At the PBEsol on rescaled r2SCAN geometries level, (111) cleavage through a layer of substitutional Te on Ir sites in iridium (Fm-3m, cubic) (3.91 Te atoms/nm² (1 per 4 primitive surface cells), charge-neutral supercell, cleaved between atomic layers 2.22 Å apart) (remark: not checked against measurements) shows a change in work of separation per Te solute atom vs. the undoped crystal, without surface relaxation of -2.07 eV, a rigid-block cohesive strength estimated at the separation of maximum traction in r2SCAN of 32.8 GPa and an estimated change in peak cohesive stress (σ_max − σ_max,pure)/σ_max,pure at the r2SCAN peak-traction opening of -26.7 %.